First-principles data

Q: What does DFT (PBEsol) give for the point defect Sn_{Cr} in tetragonal chromium indium sulfide Cr₂InS₄ (space group I4₁/amd) (1 of 8 replaced)?
A: The density of electronic states g(E) within roughly 0.4 eV on either side of the Fermi level is 0.404 states/eV per atom, the spin polarisation in the vicinity of the Fermi level is 4.30 %, the net spin magnetisation per cell is 20.17 Bohr magnetons and the maximum local spin moment is 2.864 Bohr magnetons.

Task: estimate the DFT (PBEsol) result for the neutral point defect V_{Mg} (site 2 of 2) in tetragonal Mg₅Ca₂As₃N₂ (space group I4/mmm) (24-atom supercell).
Answer: density of electronic states g(E) within roughly 0.4 eV on either side of the Fermi level 0.641 states/eV per atom

Q: What does DFT (PBEsol) give for the neutral point defect V_{Mg} in hexagonal Mg₃RhPd₂Ga₃ intermetallic (space group P-62m) (27-atom supercell)?
A: The density of electronic states g(E) within roughly 0.4 eV on either side of the Fermi level is 0.419 states/eV per atom.

Q: What does LDA (VWN) give for the point defect Lu_{Ti} in 1T-TiSe₂ (space group P-3m1) (25% Lu doping)?
A: The density of electronic states g(E) within roughly 0.4 eV on either side of the Fermi level is 0.302 states/eV per atom.